DFT results

DFT-r2SCAN predicts that Li11Fe2N7 (C2, No. 5) has a magnetization M of 0.00 μB/atom.

DFT-PBE predicts that Co5Ru6Ga9 (R-3m, No. 166) has a magnetization M of 0.20 μB/atom.